Calculated properties

formula  symmetry  case  theory  remark  result  experiment
orthorhombic PbZnSSe  No. 25  -  LDA  doubtful: the gap is so narrow that the bands may be inverted  hole mass (harmonic mean over directions) 0.345 m_e  -
CdI2-type stannic selenide  -  ε_biax = -1.5% in the (0001) plane  PBE+D3(BJ)  doubtful  static permittivity 20.4  unstrained SnSe2 (P-3m1): static permittivity = 23.2 (in the basal plane, infrared reflectivity)